dicesium chromate (1 0 0) (space group Pnma) (top layer Cs, then O, from the bulk band edges) was studied in HSE06, where its electron affinity χ equals 1.82 eV.
Na₂LiGaAs₂ (1 3 0) (space group Cmce) (top layer Na, then As, Na, LiGa, As, Na and As, from the bulk band edges) was studied in r2SCAN, where its E_vac − E_VBM equals 3.17 eV.
Within r2SCAN, Zr₂WSi₂ (1 0 0) (space group P4/mbm) (top layer Zr, then Si) is found to have an E_surf of 2.65 J m⁻².
Within r2SCAN, ScOsGe (112̄0) (space group P6̄2m) (top layer 2 Sc, then Os and, on the other side, top layer Sc, then 3 Ge) is found to have an average surface energy of 2.38 J m⁻² and an azimuthally averaged mean surface stress (tensile > 0) of 2.8 N/m.
Within r²SCAN+rVV10, Sr₂Sb (0 0 1) (space group I4/mmm) (top layer Sr, then Sb) is found to have a vacuum work function of 1.91 eV.
The neutral point defect V_Ca in Ca₂Ti₃O₈ (space group C2/m) (at the Ca-rich extreme) was studied in r2SCAN, where its formation energy E_f equals 10.34 eV.
Within HSE06, ordered RuSe₀.₅S₁.₅ (1 0 0) (space group P2₁) (top layer 2 S, then Ru, from the bulk band edges) is found to have an E_vac − E_VBM of 5.92 eV.
Within r2SCAN, RhIn₃ (1 1 1) (space group P4₂/mnm) (top layer In, then 2 In) is found to have a vacuum work function of 4.25 eV.
Within r2SCAN, a substitutionally disordered alloy of Mg₀.₁₂₅Zn₀.₈₇₅SiP₂ (space group I4̄2d) is found to have a volume of 19.2 Å³/atom.
Within r2SCAN, Hg1212 (1 0 3) (space group P4/mmm) (top layer half a plane of CaHg, then CuO) is found to have an isotropic surface stress f (tensile positive) of 0.9 N/m.
Within r2SCAN, CsFSA (1 0 1̄) (space group P2₁/c) (top layer O, then N, from the bulk band edges) is found to have an E_vac − E_VBM of 8.01 eV.
Within r2SCAN, V₅Ge₃ (1 0 1) (space group I4/mcm) (top layer V, then Ge) is found to have an E_surf of 1.79 J m⁻².
The point defect Zn_Ga in Mg₂GaSbN₄ (space group Pmn2₁) was studied in r²SCAN with HSE06 band edges, where its charge-state transition level (0/-1) referenced to the VBM equals 0.97 eV and its charge-state transition level (0/-1) under the CBM equals 1.67 eV.
A15 Ta₃Au (1 1 0) (top layer half a plane of Au, then Ta) was studied in r2SCAN, where its isotropic surface stress f (tensile positive) equals 2.3 N/m.
O vacancy in BaGe4O9 (space group P321) (site 6g at 0.25 0.51 0.33, in the growth that favours it most) was studied in r²SCAN with HSE06 band edges (remark: further charges may be stable), where its defect formation energy at mid-gap equals 0.32 eV.
Within r2SCAN, a neutral B vacancy in CaAl9ZrO15(BO3) (space group P63/m) (B-rich) is found to have a formation energy E_f of 10.12 eV.
The point defect Ti_Nb in scandium orthoniobate (space group Pnc2) was studied in HSE06 (remark: further charges may be stable), where its charge-state transition level (+2/+1) referenced to the VBM equals 0.59 eV, its charge-state transition level (+2/+1) under the CBM equals 4.32 eV, its charge-state transition level (+1/-1) referenced to the VBM equals 1.13 eV and its charge-state transition level (+1/-1) under the CBM equals 3.79 eV.
Zr₆Rh₂N (1 0 0) (space group C2/m) (top layer Rh, then 2 Zr) was studied in r2SCAN, where its isotropic surface stress f (tensile positive) equals 1.0 N/m.
Within r²SCAN+rVV10, ordered Sn₀.₅Ge₀.₅Te (101̄4) (space group R3̄m) (top layer SnGeTe₂, then SnGeTe₂, from the bulk band edges) is found to have an E_vac − E_VBM of 4.05 eV.
dipalladium silicide (0 0 1) (space group Pnma) (top layer Pd, then Si) was studied in r2SCAN, where its E_surf equals 1.46 J m⁻².
The point defect V_N in β-NaFeO2-type magnesium tin nitride (Wyckoff position 4a at (0.09, 0.13, 0.38), chemical potentials set by the host's decomposition phases) was studied in r²SCAN with HSE06 band edges, where its defect formation energy at mid-gap equals 0.75 eV.
The point defect V_Ca in Ca₂PtSnO₆ (space group P2₁/c) was studied in DD-RSH-CAM (remark: further charges may be stable), where its charge-state transition level (-1/-2) referenced to the VBM equals 1.27 eV and its charge-state transition level (-1/-2) under the CBM equals 2.43 eV.
The point defect Ba_Cs in Cs₃Pr₂PmS₆ (space group C2/m) (4g site at (0, 0.33, 0), under growth conditions most favorable to the defect) was studied in r²SCAN+rVV10 with HSE06 band edges, where its defect formation energy at mid-gap equals -0.53 eV.
dizirconium oxide phosphate (0 0 1) (space group Cmce) (top layer O, then P, from the bulk band edges) was studied in HSE06, where its E_vac − E_VBM equals 11.05 eV.